GdHSe (No. 187); r2SCAN+SOC; MAE density: 0.12 MJ/m³; magneto-crystalline anisotropy energy E_MCA: 0.039 meV per magnetic atom
ZnScCrS4 (Imma); r2SCAN+SOC; MAE density: 0.026 MJ/m³; magneto-crystalline anisotropy energy E_MCA: 0.022 meV per magnetic atom
Ti2CrNi (No. 123); r2SCAN+SOC; MAE density: -0.062 MJ/m³; magneto-crystalline anisotropy energy E_MCA: -0.021 meV per magnetic atom
La3MnAl3Sn2 (No. 189); r2SCAN+SOC; MAE density: 0.18 MJ/m³; magneto-crystalline anisotropy energy E_MCA: 0.25 meV per magnetic atom
BaFe2F8 (No. 5); r2SCAN+SOC; MAE density: 0.0077 MJ/m³; magneto-crystalline anisotropy energy E_MCA: 0.0037 meV per magnetic atom
NiCrTe3 (No. 148); r2SCAN+SOC; MAE density: 1.99 MJ/m³; magneto-crystalline anisotropy energy E_MCA: 0.74 meV per magnetic atom; μ₀H_a: 12 T; magnetic hardness parameter: 3.95; theoretical limit of the magnetic energy product (BH)_max: 32 kJ/m³
FeSbO2F2 (No. 15); r2SCAN+SOC; MAE density: 0.12 MJ/m³; magneto-crystalline anisotropy energy E_MCA: 0.059 meV per magnetic atom
FePd12Bi3 (P4/mmm); r2SCAN+SOC; MAE density: 0.12 MJ/m³; magneto-crystalline anisotropy energy E_MCA: 0.19 meV per magnetic atom
Mn2Pd5Ga (No. 55); r2SCAN+SOC; MAE density: 0.14 MJ/m³; magneto-crystalline anisotropy energy E_MCA: 0.052 meV per magnetic atom; μ₀H_a: 0.39 T; magnetic hardness parameter: 0.46; theoretical limit of the magnetic energy product (BH)_max: 165 kJ/m³
VFeRh4Zn2 (P4/mmm); r2SCAN+SOC; MAE density: 0.0025 MJ/m³; magneto-crystalline anisotropy energy E_MCA: 0.0017 meV per magnetic atom
V6Ni7 (No. 166); r2SCAN+SOC; MAE density: 0.19 MJ/m³; magneto-crystalline anisotropy energy E_MCA: 0.089 meV per magnetic atom; μ₀H_a: 1.6 T; magnetic hardness parameter: 1.69; theoretical limit of the magnetic energy product (BH)_max: 16 kJ/m³
Zr6MnP2 (No. 189); r2SCAN+SOC; MAE density: 0.074 MJ/m³; magneto-crystalline anisotropy energy E_MCA: 0.079 meV per magnetic atom
Ni4PdPt5 (No. 47); r2SCAN+SOC; MAE density: 3.26 MJ/m³; magneto-crystalline anisotropy energy E_MCA: 0.69 meV per magnetic atom; μ₀H_a: 16 T; magnetic hardness parameter: 4.01; theoretical limit of the magnetic energy product (BH)_max: 51 kJ/m³
ScCo2Al (No. 123); r2SCAN+SOC; MAE density: -0.59 MJ/m³; magneto-crystalline anisotropy energy E_MCA: -0.098 meV per magnetic atom
FeNi3Pt4 (I4/mmm); r2SCAN+SOC; MAE density: 0.27 MJ/m³; magneto-crystalline anisotropy energy E_MCA: 0.044 meV per magnetic atom
FeVO4 (No. 63); r2SCAN+SOC; MAE density: 0.0020 MJ/m³; magneto-crystalline anisotropy energy E_MCA: 0.0009 meV per magnetic atom